Simulation summary

- tetragonal ZnGeAs2(101)/tetragonal CdSnP2(101), coincidence cell 3: HSE06 hybrid DFT (remark: not checked against measurements) valence offset (film less substrate) 0.41 eV, conduction offset (film less substrate) 0.25 eV
- interface of BaZr0.25Hf0.75O3 with PbZrO3, (001) orientation, at the in-plane lattice constant of PbZrO3: a dielectric-dependent hybrid with spin–orbit coupling (remark: this method failed a lab check: barrier for electrons) electron barrier from the first layer into the second -1.051 eV
- Fe2P-type Pd2Si(10-10) on cubic Li2S(110): r²SCAN+rVV10 with HSE06 band edges (remark: this method failed a lab check: a barrier's change between two metals on one substrate) electron barrier 1.75 eV, hole barrier 2.58 eV
- full-Heusler Co2MnAl(110) deposited on hexagonal PdTe(10-10): r²SCAN+rVV10 work of separation 2.58 J/m², shortest distance across 2.46 Å, contact potential -0.24 eV
- cubic YSb(100) deposited on rhombohedral NiBr2(0001): r²SCAN+rVV10 (remark: this method failed a lab check: work of separation) work of separation 0.29 J/m²
- Ni(111) in contact with Sr-terminated SrZrO3(010) (orthorhombic perovskite type): r²SCAN+rVV10 with HSE06 band edges electron barrier 2.09 eV
- face-centered cubic Th(110) deposited on cubic LuNiSb(110): r²SCAN+rVV10 shortest distance across 2.80 Å, interface dipole -0.52 eV
- TiAl(101) in contact with Ga2O3(100) (β-gallia structure): r²SCAN+rVV10 (remark: this method failed its lab check) work of separation 1.28 J/m², work of adhesion (at most twice the metal's surface energy) 1.28 J/m², contact angle 112 degrees
- Mg2Au/Si(001) Schottky junction: r²SCAN with HSE06 band edges (remark: this method failed its lab check) electron barrier 0.43 eV, hole barrier 0.69 eV
- Fd-3m Pd13Te3(100) on Cmce KO(010): r²SCAN+rVV10 (remark: this method failed a lab check: work of separation) work of separation 0.83 J/m²
- ScSi on BAs(110): r2SCAN meta-GGA interface energy 0.31 J/m²
- C49 ZrSi2(001) deposited on monoclinic Hf2Te(001): r²SCAN+rVV10 work of separation 1.82 J/m², shortest distance across 2.70 Å, contact potential 1.00 eV
- tetragonal SnO2(100)/hexagonal AlN(10-10): r²SCAN+rVV10 with HSE06 band edges valence offset (film less substrate) -0.58 eV, conduction offset (film less substrate) -3.37 eV
- Sn replacing Ge or Si at the interface between Si0.75Ge0.25 and the Si(001) substrate, areal density 1.69 × 10¹⁴ cm⁻²: HSE06 hybrid DFT (remark: the alloy is an ordered stand-in) segregation energy (from the interior of Si) -0.02 eV, segregation energy (from the interior of Si0.75Ge0.25) 0.00 eV, partition energy (inside Si0.75Ge0.25 less inside Si) -0.02 eV, shift of the band offsets (Si0.75Ge0.25 less Si) 0.00 eV
- Ru(0001)/1L arsenene: r²SCAN+rVV10 unrelaxed work of separation 2.046 J/m², spacing 2.282 Å, work function of the contact 5.152 eV, change of vacuum level on adding the sheet -0.559 eV
- D019 Ti3Al(10-10) deposited on hexagonal MoTe2(0001): r²SCAN+rVV10 shortest distance across 2.67 Å, interface dipole -0.79 eV
- interface of K0.5Ag0.5TaO3 with SrZrO3, (001) orientation, at the in-plane lattice constant of PrScO3: a dielectric-dependent hybrid with spin–orbit coupling (remark: this method failed a lab check: barrier for electrons) electron barrier from the first layer into the second 1.648 eV
- interface between largely disordered Au3Lu and a-Al2O3, with 4.5 O/nm² at the interface: r2SCAN meta-GGA (remark: a learned potential made the glass) work function of the parted electrode 4.474 eV
- cubic TaN(100) deposited on cubic Si(100): r²SCAN+rVV10 (remark: this method failed a lab check: work of separation) work of separation 2.12 J/m²
- Na(110) in contact with WSi-terminated W5Si3(110) (W5Si3 type): r²SCAN+rVV10 work of separation 1.51 J/m², work of adhesion (at most twice the metal's surface energy) 0.53 J/m², contact angle 0 degrees, spacing 2.28 Å
- tetragonal CuInSe2(110)/B3 BeTe(110): r²SCAN+rVV10 with dielectric-dependent hybrid r²SCAN band edges (remark: this method missed its lab check) conduction offset (film less substrate) -1.91 eV
- interface of PbTiO3 with KTa0.5Nb0.5O3, (001) orientation, at the in-plane lattice constant of PbTiO3: a dielectric-dependent hybrid with spin–orbit coupling (remark: this method failed a lab check: barrier for electrons) electron barrier from the first layer into the second -0.249 eV
- cubic SrMg(111) deposited on 3C-Ag(111): r²SCAN+rVV10 work of separation 1.74 J/m², shortest distance across 2.72 Å, contact potential -1.45 eV
- ZrSi/Si(110) Schottky junction: r²SCAN with HSE06 band edges (remark: this method failed its lab check) electron barrier 0.29 eV, hole barrier 0.82 eV
- face-centered cubic Pd(110) deposited on tetragonal Co2B(101): r²SCAN+rVV10 work of separation 4.47 J/m², shortest distance across 2.11 Å, contact potential 0.38 eV
- Ni(100)/1L InSe: r²SCAN+rVV10 with HSE06 band edges (remark: the sheet didn't stay whole; this method failed a lab check: a barrier's change between two contacts, against spectra) electron barrier 0.506 eV, hole barrier 1.906 eV
- orthorhombic CoGe2(110) on cubic PbS(110): r²SCAN+rVV10 with HSE06 band edges (remark: this method failed a lab check: a barrier's change between two metals on one substrate) hole barrier 0.41 eV
- trigonal Te(10-10)/cubic KBr(100): r²SCAN+rVV10 with HSE06 band edges valence offset (film less substrate) 2.24 eV, conduction offset (film less substrate) -2.86 eV
- rhombohedral ZnPtF6(01-12)/hexagonal GaN(10-10): r²SCAN+rVV10 with HSE06 band edges valence offset (film less substrate) -1.82 eV, conduction offset (film less substrate) -0.75 eV
- CoSi2 on InAlP2(110): r2SCAN meta-GGA interface energy 1.50 J/m²
- Zn(0001) in contact with V2O5(001) (shcherbinaite type): r²SCAN+rVV10 with HSE06 band edges electron barrier 0.54 eV
- interface of PbSn0.5Ti0.5O3 with Ba0.5Pb0.5TiO3, (001) orientation, at the in-plane lattice constant of Ba0.5Pb0.5TiO3: a dielectric-dependent hybrid with spin–orbit coupling hole barrier from the first layer into the second -0.106 eV, computed first layer's gap 3.208 eV, computed second layer's gap 2.553 eV